Ti3Mo2Cu (P4/mmm, no. 123) by DFT (PBEsol) (remark: without LO-TO splitting) -> highest zone-center phonon 288 cm⁻¹
Ti3TeO5 (P31m, no. 157) by rVV10 (remark: without LO-TO splitting) -> highest zone-center phonon 603 cm⁻¹
InGaAl2N4 (R-3m), at 5 GPa by DFT (PBEsol) (remark: without LO-TO splitting) -> highest zone-center phonon 737 cm⁻¹
ZrHfNb2N4 (P3m1, no. 156) by DFT (PBEsol) (remark: without LO-TO splitting) -> highest zone-center phonon 656 cm⁻¹